First-principles data

Al5P3As2 in No. 160, -1.2% biaxial strain in the (0001) plane | PET-OMat-S (machine-learned potential) | mean lattice thermal conductivity at 300 K: 43.29 W/(m K) | lattice thermal conductivity across the c axis at 300 K: 50.95 W/(m K) | lattice thermal conductivity along the c axis at 300 K: 27.97 W/(m K) | mean lattice thermal conductivity at 300 K with a single isotope of each element: 43.29 W/(m K)
SrAlN in No. 129 | DFT-PBEsol (remark: without LO-TO splitting) | highest zone-center phonon: 777 cm⁻¹